| formula | space group | system | functional | remark | result |
|---|---|---|---|---|---|
| cubic perovskite TiSrO3 | - | Mo_Sr | DD-RSH-CAM | a further charge may be stable | upper limit of the stable charge-state range 4 e; lowest value of q among the stable charge states 0.00 e |
| bixbyite Dy2O3 | - | Cr_i | HSE06 | a lower state may be missing; a further charge may be stable; this method missed its lab check | upper limit of the stable charge-state range 4 e; lowest value of q among the stable charge states 0.00 e |
| orthorhombic Sb2Se3 | Pnma | interstitial Mo | r²SCAN+rVV10 with HSE06 band edges | a lower state may be missing; a charge may not be stable | upper limit of the stable charge-state range 6 e; lowest value of q among the stable charge states -4 e |
| monoclinic As2Se3 | C2/m | Au_As, 4i lattice site, nearest-neighbour shell of 3 Se atoms, mean separation 2.47 Å | DD-RSH-CAM | a lower state may be missing; a charge may not be stable; a further charge may be stable; this method missed its lab check | upper limit of the stable charge-state range 2 e |
| InAl3As4 | P-43m | O on As's site, an ordered alloy | r²SCAN with HSE06 band edges | this method missed its lab check | upper limit of the stable charge-state range 1 e; lowest value of q among the stable charge states -1 e |
| HfZrO4 | P-1 | Mn on Zr's site, an ordered alloy | r²SCAN with HSE06 band edges | a further charge may be stable; this method missed its lab check | upper limit of the stable charge-state range 1 e; lowest value of q among the stable charge states -2 e |
| rhombohedral ordered PbZr0.5Ti0.5O3 | R3m | Cr_Pb, Wyckoff 3a site, 9-fold coordinated by O, mean neighbour distance 2.77 Å | HSE06 | a lower state may be missing; this method missed its lab check | upper limit of the stable charge-state range 3 e |
| adsorbed Si atom (Si_ad) on free-standing monolayer 1T-SnS2 | - | - | HSE06 | a further charge may be stable | largest stable q (signed) 2 e; smallest stable q (signed) 0.00 e |